First-principles data

## molybdenum phosphide (P-6m2), rhenium diffusing by the vacancy mechanism, on Mo's site, paired with a vacancy of Mo
PBEsol on r2SCAN geometries results
remark: not checked against measurements
vacancy–solute binding energy, positive for attraction: 0.11 eV

## titanium diboride (P6/mmm), manganese diffusing by the vacancy mechanism, on Ti's site, paired with a vacancy of Ti
r2SCAN results
remark: not checked against measurements; may not be converged with the cell's size
vacancy–solute binding energy, positive for attraction: 0.04 eV

## rhodium aluminide (Pm-3m), yttrium diffusing by the vacancy mechanism, on Rh's site, paired with a vacancy of Rh
optB86b-vdW on r2SCAN geometries results
remark: not checked against measurements; may not be converged with the cell's size
vacancy–solute binding energy, positive for attraction: 0.35 eV

## TiAlN2 (I41/amd), Os migration by the vacancy mechanism, an ordered alloy, on N's site, paired with a vacancy of N
RPBE on r2SCAN geometries results
remark: not checked against measurements
vacancy–solute binding energy, positive for attraction: 1.22 eV